Calculated properties

- orthorhombic ZrSi2(001)/trigonal HfSe2(0001) interface: r²SCAN+rVV10 (remark: this method failed a lab check: work of separation) work per unit area to separate the interface into two free surfaces 0.503 J/m^2
- tetragonal BaZrN2(001)/tetragonal NiF2(100) stack: r²SCAN+rVV10 with HSE06 band edges valence-band offset (BaZrN2 minus NiF2) 3.79 eV, conduction-band offset (BaZrN2 minus NiF2) -0.212 eV
- hexagonal TaB2(0001)/orthorhombic YFeO3(110) interface: r²SCAN+rVV10 minimum distance across the interface d_min 1.96 Å, interfacial dipole energy 1.87 eV
- Pmn21 Ag3AsS4(010) on R-3m YOF(0001): r²SCAN+rVV10 with HSE06 band edges valence-band offset (Ag3AsS4 minus YOF) 1.36 eV, conduction-band offset (Ag3AsS4 minus YOF) -3.72 eV
- P63/mmc CaIn2P2(0001) on R-3c Al2O3(0001): r²SCAN+rVV10 with HSE06 band edges valence-band offset (CaIn2P2 minus Al2O3) 2.87 eV, conduction-band offset (CaIn2P2 minus Al2O3) -4.19 eV
- Fm-3m Na2O(110) on P4mm BaTiO3(110), fit 2: r²SCAN+rVV10 with HSE06 band edges valence-band offset (Na2O minus BaTiO3) -1.14 eV, conduction-band offset (Na2O minus BaTiO3) -0.832 eV
- Pnma SrCaGe(100) on R-3c Al2O3(01-12), fit 2: r²SCAN+rVV10 with HSE06 band edges valence-band offset (SrCaGe minus Al2O3) 4.46 eV, conduction-band offset (SrCaGe minus Al2O3) -2.88 eV
- orthorhombic Sr2Ta2O7(010)/tetragonal CuGaSe2(110) stack: r²SCAN+rVV10 with HSE06 band edges valence-band offset (Sr2Ta2O7 minus CuGaSe2) -3.17 eV, conduction-band offset (Sr2Ta2O7 minus CuGaSe2) -0.176 eV
- Ga0.7Hf0.3O1.65/4H-SiC interface: dielectric-dependent PBE0 (remark: a learned potential made the glass) theoretical E_g of the dielectric 5.28 eV
- P213 RuSi(100) on I-42m Ag2BaGeS4(001): r²SCAN+rVV10 with HSE06 band edges valence-band offset (RuSi minus Ag2BaGeS4) 0.384 eV, conduction-band offset (RuSi minus Ag2BaGeS4) -0.546 eV
- hexagonal NiSb(10-11)/trigonal Mg3Nb6O11(10-10) interface, fit 2: r²SCAN+rVV10 minimum distance across the interface d_min 1.88 Å, interfacial dipole energy 0.415 eV
- PtSTe on In2Se3-tet: r²SCAN+rVV10 with HSE06 band edges conduction-band offset (PtSTe minus In2Se3-tet) 0.222 eV